Simulation summary

Si interface diffusion at the Rh(111) ∥ α-Al$_2$O$_3$(0001) CSL interface (Al-terminated), 3:1 heterointerface supercell, azimuthal angle 30°, misfit strain of -2.2% and -2.2% accommodated in Al$_2$O$_3$ | PBEsol (remark: the same calculation in r2SCAN missed its lab check; an idealized interface; the cell's two interfaces act on each other across the thin layer) | energy of the substitutional Si above the most stable state of Si there 0.00 eV | energy of the pair of substitutional Si and a vacancy on Rh sites above the most stable state of Si there 1.10 eV | energy of the Si interstitial or interstitialcy above the most stable state of Si there 0.32 eV
Si diffusion along the Σ11 (332)[1-10] symmetric tilt grain boundary in bcc W | PBEsol (remark: the same calculation in r2SCAN missed its lab check) | energy of the substitutional Si above the most stable state of Si there 0.00 eV | energy of the pair of substitutional Si and a vacancy on W sites above the most stable state of Si there 1.38 eV | energy of the Si interstitial or interstitialcy above the most stable state of Si there 0.58 eV